DFT results

GeSb$_{2}$Te$_{4}$ (space group R3m), two-dimensional structure, 1 monolayer
functional: DFT (LDA)
remark: doubtful
electron affinity: 4.36 eV

Sb$_{2}$Se$_{2}$Te, two-dimensional structure, -1.6% in-plane biaxial strain
functional: LAK
remark: doubtful
electron affinity: 4.06 eV

HfZrSe$_{4}$ (space group I-4m2), (100) surface, 10.5 Å thick
functional: DFT (PBEsol)
electron affinity: 5.29 eV

MgHfN$_{2}$ (space group I-42d), (110) surface, 6.9 Å thick
functional: DFT (PBE)
electron affinity: 2.69 eV